We ran HSE06 on Ni substituting for Cr in CrN in I4/mmm (1 in 16) and found that its mean density of states in a window of roughly ±0.4 eV centred on E$_F$ is 0.125 states/eV per atom, its spin polarisation in the vicinity of the Fermi level is -10.79 %, its net spin magnetization integrated over the cell is 1.87 μ_B and its max. atomic spin moment m$_s$ is 2.574 μ_B.
We ran r2SCAN+SOC on zirconium incorporated on the niobium sublattice (14-fold site) in MoW$_7$Nb$_2$Ta$_2$ in P3m1, trigonal (site fraction 1/6) and found that its mean density of states in a window of roughly ±0.4 eV centred on E$_F$ is 0.499 states/eV per atom.
When the neutral yttrium vacancy in YLaP$_2$ in R-3m, rhombohedral (28-atom supercell) is calculated with GGA-PBEsol, the mean density of states in a window of roughly ±0.4 eV centred on E$_F$ is 0.452 states/eV per atom.
When tungsten incorporated on the molybdenum sublattice in Al$_5$Mo in R-3c, rhombohedral (site fraction 1/8) is calculated with MS-B86bl, the mean density of states in a window of roughly ±0.4 eV centred on E$_F$ is 0.254 states/eV per atom.
When Al$_2$CoTa in P4/mmm, tetragonal is calculated with LAK, the mean density of states in a window of roughly ±0.4 eV centred on E$_F$ is 0.406 states/eV per atom.
When a neutral B vacancy (site 2 of 2) in MgTa3B8 in P6/mmm (48-atom cell) is calculated with GGA-PBEsol, the mean density of states in a window of roughly ±0.4 eV centred on E$_F$ is 0.232 states/eV per atom.
When Hf2VC3 in P-3m1 is calculated with HSE06, the mean density of states in a window of roughly ±0.4 eV centred on E$_F$ is 0.241 states/eV per atom.
When cobalt incorporated on the nickel sublattice in NiP$_2$ (nickel diphosphide) in Pnnm, orthorhombic (site fraction 1/8) is calculated with HISS, the mean density of states in a window of roughly ±0.4 eV centred on E$_F$ is 0.093 states/eV per atom.
When the neutral palladium vacancy in Pd$_2$S$_3$ in Pmmn, orthorhombic (30-atom supercell) is calculated with rVV10, the mean density of states in a window of roughly ±0.4 eV centred on E$_F$ is 0.345 states/eV per atom.
We ran GGA-PBEsol on TiRuAgAl in I-4m2 and found that its mean density of states in a window of roughly ±0.4 eV centred on E$_F$ is 0.760 states/eV per atom.
When Na substituting for Zr in ZrTe in P-6m2 (1 in 18) is calculated with r²SCAN, the mean density of states in a window of roughly ±0.4 eV centred on E$_F$ is 0.390 states/eV per atom.
We ran BEEF-vdW on a neutral rhodium-on-magnesium antisite defect (next to 3 Ag, 4 Au, 6 Mg and 1 Rh) in AgAu$_2$RhMg$_4$ in R-3m, rhombohedral (32-atom supercell) and found that its mean density of states in a window of roughly ±0.4 eV centred on E$_F$ is 0.394 states/eV per atom.